crystal & symmetry & system & method & remark & result \\
\hline
Zr2TaNbO8F2 & P2 & - & DFT (PBEsol) & - & mean electronic relative permittivity 4.587; long-wavelength refractive index (mean over directions) 2.142 \\
KLi2SbSe2S2 & Fmm2, #42 & - & DFT-LDA & - & mean electronic relative permittivity 5.043; long-wavelength refractive index (mean over directions) 2.246 \\
Bi4TeSO12 & C222 & - & r2SCAN meta-GGA & - & mean electronic relative permittivity 5.141; long-wavelength refractive index (mean over directions) 2.267 \\
K4PdPtS4 & Cm, #8 & - & r2SCAN meta-GGA & - & mean electronic relative permittivity 4.954; long-wavelength refractive index (mean over directions) 2.226 \\
Cs2CoS2F & P-3m1 & +0.75% uniaxial strain along [0001] & DFT (PBEsol) & doubtful & mean electronic relative permittivity 9.425; long-wavelength refractive index (mean over directions) 3.070 \\
SrGa2O4 & Fd-3m, #227 & - & r²SCAN+D4 & - & mean electronic relative permittivity 3.791; long-wavelength refractive index (mean over directions) 1.947; birefringence (extraordinary less ordinary index) 0.000 \\
Rb2HfBr4I2 & C2/m, #12 & [010] axis strained uniaxially by +2.4% & N12 & - & mean electronic relative permittivity 3.420; long-wavelength refractive index (mean over directions) 1.849 \\
Sr2ScTaO6 & R-3, #148 & - & DFT-LDA & - & mean electronic relative permittivity 4.762; long-wavelength refractive index (mean over directions) 2.182; birefringence (extraordinary less ordinary index) -0.019 \\